Calculated properties

DFT (LDA) run on LuSn2, (001) slab, with a thickness of about 8 Å finished: computed electronic band gap = 0.0 eV
DFT (PBEsol) run on Fe5Al2Si (No. 69), neutral Si_Fe defect (14-fold site), supercell size: 32 atoms (remark: doubtful: the average over energy may be far from the value at the Fermi level itself, and can even change the other way) finished: D(E) averaged from about 0.4 eV below to about 0.4 eV above EF = 0.738 states/eV per atom
HISS+SOC run on CsF2 (No. 139) finished: atomic volume = 21 A^3/atom
DFT (PBEsol) run on Ag4TeO5 (No. 87) finished: single-crystal elastic constant C33 = 236.8 GPa, single-crystal elastic constant C44 = 38.35 GPa, Poisson's ratio (Hill) = 0.323, longitudinal wave speed cL in a polycrystal = 4.279 km/s, transverse sound velocity vt of the polycrystalline aggregate = 2.188 km/s, Debye temperature (elastic) = 307.1 K
hybrid DFT (HSE06) run on In2CrMnO6 (No. 1), neutral V_O defect (site 1 of 6), supercell size: 30 atoms finished: computed max. energy gap near EF = 0.940 eV, computed energy separation between the highest filled and lowest empty states = 0.940 eV, total spin moment per cell = 21 Bohr magnetons, largest atomic spin magnetic moment = 4.048 Bohr magnetons
DFT (PBEsol) run on CuRh2O4 (No. 227), Se_O defect, on 1 of 16 sublattice sites finished: D(E) averaged from about 0.4 eV below to about 0.4 eV above EF = 0.827 states/eV per atom, total spin moment per cell = 0.000 Bohr magnetons, largest atomic spin magnetic moment = 0.000 Bohr magnetons, electron spin polarization in an energy window around EF = -3.90 %
DFT (PBEsol) run on Mg2InAsN4 (No. 31) finished: electron effective mass m* = 0.19 m_0
DFT (PBEsol) run on NaMg2AlS4 (No. 121), (100) surface, 6.0 Å thick film finished: computed electronic band gap = 2.1 eV
DFT (r2SCAN) run on Fe2CoPt9 (No. 123), neutral Pt_Fe defect, supercell size: 48 atoms (remark: not the ground state) finished: average nearest-neighbor outward relaxation at the defect site = 0.041 angstrom, largest displacement of a host atom = 0.049 angstrom
DFT (LDA) run on NiGaAlO4 (No. 74), Sn_Ga defect, on 1 of 4 sublattice sites (remark: not the ground state; doubtful: the moment doesn't fit the electron count, so bands are partly filled on this k-mesh) finished: total spin moment per cell = 7.458 Bohr magnetons, largest atomic spin magnetic moment = 1.471 Bohr magnetons
r²SCAN-L run on HfIrGa5 (No. 123) finished: D(E) averaged from about 0.4 eV below to about 0.4 eV above EF = 0.354 states/eV per atom
DFT (r2SCAN) run on ZnBi2MnO6 (R3), neutral O vacancy (3-fold site), 30-atom cell, from the pure elements finished: ΔEf = 3.6 eV
OFR2 run on ZrTaSnSe6 (Cm) finished: D(E) averaged from about 0.2 eV below to about 0.2 eV above EF = 0.255 states/eV per atom
HSE12s run on TaW2Mo8 (No. 12), (110) surface, 8.3 Å thick film (remark: doubtful: it includes the strain energy of another functional's geometry) finished: surface energy = 3.7 J/m²
r²SCAN+SOC run on BaCuZn2 (No. 166), (11-20) surface, 4.3 Å thick film finished: D(E) averaged from about 0.2 eV below to about 0.2 eV above EF = 0.738 states/eV per atom
DFT (PBEsol) run on Hf5TiC2N4 (C2/m), Zr substituting for Hf (site 2 of 3), 20% Zr finished: D(E) averaged from about 0.4 eV below to about 0.4 eV above EF = 0.281 states/eV per atom
GFN1-xTB (tight binding) run on Nb9SeS8 (No. 160), near pair (remark: doubtful: it relaxed to a cell whose proportions differ from the given one's by over 8%) finished: D(E) averaged from about 0.4 eV below to about 0.4 eV above EF = 1.509 states/eV per atom
DFT (r2SCAN) run on Pb4CdSTe4 (No. 166), (11-20) surface, 4.4 Å thick film finished: ionization energy = 5.0 eV
PBEsol+DMFT run on Mo4CoGaSe8 (No. 216) finished: maximum dynamically screened moment of a d shell in the paramagnetic state = 1.528 Bohr magnetons, instantaneous d-shell moment (maximum over sites) = 1.838 Bohr magnetons
MACE-MPA-0 (machine-learned potential) run on CsKAcBiTe4 (No. 10) finished: modulus of rigidity (Hill average) = 12.64 GPa, Young's modulus E in the Hill approximation = 32.27 GPa, highest Gamma-point phonon wavenumber of the calculated cell = 129.8 1/cm, E_mix (ref. K2AcBiTe4 and Cs2AcBiTe4, both P2/m) = 20.33 meV/atom, Poisson's ratio (Hill) = 0.277, longitudinal wave speed cL in a polycrystal = 2.748 km/s
DFT (LDA) run on HfPd2Ag (No. 123) finished: computed electronic band gap = 0.0 eV
HSE12s run on Ti3MoRh (Cmcm), (001) surface, 6.6 Å film finished: work function = 4.5 eV
DFT (PBEsol) run on Y8InGa3O2 (No. 6) finished: atomic volume = 24 A^3/atom
hybrid DFT (HSE06) run on InAl3P2As2 (No. 160) finished: computed electronic band gap = 2.0 eV